Crystal, Functional, Remark, Reaction energy (each species adsorbed separately) [eV]
F loss from CH3F* to give CH3* and F* on the Si-terminated (10-11) facet of hexagonal-phase MoSi2, rev-vdW-DF2, not checked against measurements, -2.12